formula & functional & remark & electron barrier [eV] & hole barrier [eV] \\
\hline
Fm-3m YSb(100) on R-3 Y6WO12(01-12) & r2SCAN+rVV10 with HSE06 band edges & this method failed a lab check: a barrier's change between two metals on one substrate & 0.61 & 3.80 \\